- Al3In5As5Sb3 [R3m]: PET-OMAD-S (machine-learned potential) c44 21.49 GPa, Poisson's ratio (Voigt–Reuss–Hill average) 0.303, calculated Vickers hardness (empirical relation) 3.515 GPa, polycrystalline P-wave velocity 4.015 km/s, shear sound speed (polycrystalline) 2.136 km/s, Debye temperature Θ_D from the average sound velocity 233.0 K